Simulation summary

According to rev-vdW-DF2, 2L MoSe₂ (R-type, AbA BcB → AbA CaC sliding) (biaxial strain of +1%, stacking sequence read from the bottom up, capital letters denote anions) (remark: not checked against measurements; sensitive to the choice of valence shells) has an interlayer binding energy of 22.40 meV/Å², a sliding barrier of 18.21 meV per unit cell, a sliding barrier per area of 1.900 meV/Å² and a peak interlayer shear stress of 500 MPa.
At the rev-vdW-DF2 level, a monolayer of PtS₂ atop a polar Ga₂S₃ monolayer isostructural with α-In₂Se₃ (1×1 PtS₂ on the tetrahedral side of a 1×1 polar layer strained to match, P toward PtS₂) (remark: not checked against measurements) shows an interlayer binding energy of 17.90 meV/Å², an interlayer spacing between the facing atomic planes of 2.950 Å and an electrostatic potential step (vacuum above minus below) of 1.208 V.
According to LDA, a 5-layer stack of WS2 in AbA BcB CaC BcB AbA stacking (stacking notation starts at the bottom, capitals mark anions) (remark: not checked against measurements; the LDA lacks long-range dispersion) has an interlayer binding energy (per interface) of 12.10 meV/Å².
According to rev-vdW-DF2, a bilayer of α-In2Se3-type In2S3 (fourfold side down) sliding from AbBcA BaAcB to AbBcA CbBaC stacking (stacking notation starts at the bottom, capitals mark anions) (remark: not checked against measurements; rough, as the gap is nearly or fully closed; a layer's own planes slip at some shifts, so it may keep its form only by symmetry; sensitive to the choice of valence shells) has an interlayer binding energy (in AbBcA BaAcB stacking) of 16.42 meV/Å² and a peak interlayer shear stress (out of AbBcA BaAcB stacking) of 344 MPa.
At the optB86b-vdW level, parallel-stacked bilayer InSe switched from AbbA BccB to AbbA CaaC by interlayer sliding (biaxial strain of +1%, stacking sequence read from the bottom up, capital letters denote anions) (remark: not checked against measurements; sensitive to the choice of valence shells) shows an interlayer binding energy of 18.83 meV/Å², a sliding barrier of 21.47 meV per unit cell, a sliding barrier per area of 1.503 meV/Å² and a peak interlayer shear stress of 323 MPa.
At the optB86b-vdW level, a parallel-oriented BN bilayer during a lateral shift of its top layer from Ab Bc to Ab Ca stacking (biaxial strain of +4%, stacking sequence read from the bottom up, capital letters denote anions) (remark: not checked against measurements; sensitive to the choice of valence shells) shows an interlayer binding energy of 23.25 meV/Å², a sliding barrier of 5.30 meV per unit cell, a sliding barrier per area of 0.899 meV/Å² and a peak interlayer shear stress of 297 MPa.
At the r²SCAN+rVV10 level, a monolayer of ZrSe₂ atop a polar In₂S₃ monolayer isostructural with α-In₂Se₃ (1×1 on 1×1 supercell, polar layer strained to match, polarization pointing away from ZrSe₂, which sits on the sixfold-coordinated side) (remark: not checked against measurements) shows an interlayer binding energy of 17.16 meV/Å², an interlayer spacing between the facing atomic planes of 3.030 Å and an electron transfer from the polar layer to ZrSe2 of -1.85 ×10¹² cm⁻².
According to LDA, 2L H-MoTe₂ (parallel, AbA BcB → AbA CaC sliding) (biaxial strain of -1%, stacking sequence read from the bottom up, capital letters denote anions) (remark: not checked against measurements; the LDA lacks long-range dispersion) has an interlayer binding energy of 13.45 meV/Å².
According to LDA, a 0°-aligned PtSe₂-on-HfS₂ heterobilayer shifting laterally from AbC AbC to AbC BcA registry (site order bottom to top, uppercase = anion, coherently strained layers) (remark: not checked against measurements; the LDA lacks long-range dispersion) has an interlayer binding energy (in AbC AbC stacking) of 13.07 meV/Å².
At the r²SCAN+rVV10 level, ML PtS₂ atop polar ML α-In₂Se₃ (commensurate 2×2/√3×√3 heterobilayer, twist angle 30°, strain applied to the polar layer, whose dipole points at PtS₂ on its 4-fold coordinated face) (remark: not checked against measurements) shows an interlayer binding energy of 12.99 meV/Å², an interlayer spacing between the facing atomic planes of 3.380 Å, an electrostatic potential step (vacuum above minus below) of 1.244 V and an electron transfer from the polar layer to PtS2 of 2.59 ×10¹² cm⁻².
At the LDA level, a 2 QL α-In₂Se₃ film (octahedral sides in, tetrahedral sides out) sheared from AbBcA BaCcB to AbBcA CbAaC stacking order (biaxial strain of +4%, stacking sequence read from the bottom up, capital letters denote anions) (remark: not checked against measurements; rough, as the gap is nearly or fully closed; the LDA lacks long-range dispersion) shows an interlayer binding energy of 13.13 meV/Å².
At the r²SCAN+rVV10 level, a bilayer of MoSSe (Se-Mo-S from the bottom) on WSe2 sliding from AbA BcB to AbA CaC stacking (sites lettered from the bottom, anions in capitals, strained to a common lattice) (remark: not checked against measurements) shows an interlayer binding energy (in AbA BcB stacking) of 21.22 meV/Å², a sliding barrier (out of AbA BcB stacking) of 14.13 meV per unit cell, a sliding barrier per area (out of AbA BcB stacking) of 1.527 meV/Å², a sliding barrier (out of AbA CaC stacking) of 13.48 meV per unit cell and a peak interlayer shear stress (out of AbA BcB stacking) of 405 MPa.
At the optB86b-vdW level, monolayer HfSe2 on a polar monolayer of CuInP2Se6 (√3×√3 on 1×1 cells, rotated by 30°, the polar layer strained to fit, the polar layer's dipole away from HfSe2, which lies on its side without the Cu) (remark: not checked against measurements) shows an interlayer binding energy of 21.72 meV/Å², an interlayer spacing between the facing atomic planes of 3.090 Å and an electrostatic potential step (vacuum above minus below) of -0.363 V.
At the optB86b-vdW level, a bilayer of WSSe (S-W-Se from the bottom) on WSSe (Se-W-S from the bottom) sliding from AbA BaB to AbA CbC stacking (stacking notation starts at the bottom, capitals mark anions) (remark: not checked against measurements; sensitive to the choice of valence shells) shows an interlayer binding energy (in AbA BaB stacking) of 24.81 meV/Å², a sliding barrier (out of AbA BaB stacking) of 19.51 meV per unit cell, a sliding barrier per area (out of AbA BaB stacking) of 2.157 meV/Å², a sliding barrier (out of AbA CbC stacking) of 7.83 meV per unit cell and a peak interlayer shear stress (out of AbA BaB stacking) of 500 MPa.
According to LDA, an antiparallel bilayer of SnS2 on ZrS2 sliding from AbC AcB to AbC BaC stacking (sites lettered from the bottom, anions in capitals, strained to a common lattice) (remark: not checked against measurements; the LDA lacks long-range dispersion) has an interlayer binding energy (in AbC AcB stacking) of 11.92 meV/Å².
According to rev-vdW-DF2, a bilayer of MoSSe (Se-Mo-S from the bottom) on MoSSe (S-Mo-Se from the bottom) sliding from AbA BcB to AbA CaC stacking (stacking notation starts at the bottom, capitals mark anions) (remark: not checked against measurements; sensitive to the choice of valence shells) has an interlayer binding energy of 22.25 meV/Å², a sliding barrier of 15.15 meV per unit cell, a sliding barrier per area of 1.679 meV/Å² and a peak interlayer shear stress of 456 MPa.
At the r²SCAN+rVV10 level, a 5-layer stack of MoS2 in AbA CaC BcB CaC AbA stacking (stacking notation starts at the bottom, capitals mark anions) (remark: not checked against measurements) shows an interlayer binding energy (per interface) of 22.13 meV/Å².
According to rev-vdW-DF2, a bilayer of α-In2Se3-type Ga2S3 (fourfold side down) on α-In2Se3-type Ga2S3 (fourfold side up) sliding from AcBbA BcCaB to AcBbA CaAbC stacking (stacking notation starts at the bottom, capitals mark anions) (remark: not checked against measurements; sensitive to the choice of valence shells) has an interlayer binding energy of 15.92 meV/Å² and a peak interlayer shear stress of 298 MPa.
At the LDA level, a 5-layer stack of WSe2 in AbA BcB CbC AcA CaC stacking (stacking notation starts at the bottom, capitals mark anions) (remark: not checked against measurements; the LDA lacks long-range dispersion) shows an interlayer binding energy (per interface) of 12.94 meV/Å².
According to rev-vdW-DF2, monolayer WS2 on a polar monolayer of CuInP2S6 (2×2 on 1×1 cells, the polar layer strained to fit, the polar layer's dipole towards WS2, which lies on its side with the Cu) (remark: not checked against measurements) has an interlayer binding energy of 17.92 meV/Å², an interlayer spacing between the facing atomic planes of 3.250 Å and an electrostatic potential step (vacuum above minus below) of 0.406 V.
At the rev-vdW-DF2 level, a bilayer of H-MoSTe (S-Mo-Te from the bottom) on MoSe2 sliding from AbA BcB to AbA CaC stacking (site order bottom to top, uppercase = anion, coherently strained layers) (remark: not checked against measurements; sensitive to the choice of valence shells) shows an interlayer binding energy (in AbA BcB stacking) of 23.57 meV/Å², a sliding barrier (out of AbA BcB stacking) of 23.72 meV per unit cell, a sliding barrier per area (out of AbA BcB stacking) of 2.489 meV/Å², a sliding barrier (out of AbA CaC stacking) of 14.27 meV per unit cell and a peak interlayer shear stress (out of AbA BcB stacking) of 622 MPa.
At the rev-vdW-DF2 level, a bilayer of α-In2Se3-type Ga2Se3 (fourfold side down) sliding from AbBcA BaAcB to AbBcA CbBaC stacking (stacking notation starts at the bottom, capitals mark anions) (remark: not checked against measurements; rough, as the gap is nearly or fully closed; sensitive to the choice of valence shells) shows an interlayer binding energy (in AbBcA BaAcB stacking) of 16.78 meV/Å² and a peak interlayer shear stress (out of AbBcA BaAcB stacking) of 291 MPa.
According to rev-vdW-DF2, a bilayer of H-MoSTe (Te-Mo-S from the bottom) on WSe2 sliding from AbA BcB to AbA CaC stacking (site order bottom to top, uppercase = anion, coherently strained layers) (remark: not checked against measurements; sensitive to the choice of valence shells) has an interlayer binding energy (in AbA CaC stacking) of 22.87 meV/Å², a sliding barrier (out of AbA CaC stacking) of 19.04 meV per unit cell, a sliding barrier per area (out of AbA CaC stacking) of 1.995 meV/Å², a sliding barrier (out of AbA BcB stacking) of 12.42 meV per unit cell and a peak interlayer shear stress (out of AbA CaC stacking) of 502 MPa.
According to rev-vdW-DF2, a monolayer of HfS₂ atop a polar Ga₂S₃ monolayer isostructural with α-In₂Se₃ (1×1 HfS₂ on the tetrahedral side of a 1×1 polar layer strained to match, P toward HfS₂) (remark: not checked against measurements) has an interlayer binding energy of 17.73 meV/Å², an interlayer spacing between the facing atomic planes of 3.010 Å and an electrostatic potential step (vacuum above minus below) of 1.368 V.